Computed values

Task: estimate the r²SCAN+D3(BJ) result for CdAl2SnO6 (space group P-3m1) (+1.5% biaxial strain in the (0001) plane, other dimensions held).
Answer: lowest optical-branch frequency at the BZ center (negative for an imaginary mode) 42.85 cm-1

Task: estimate the PET-OMat-S (machine-learned potential) result for monoclinic Nb1 W4 (space group C2/m).
Answer: volume 16.5 Å3/atom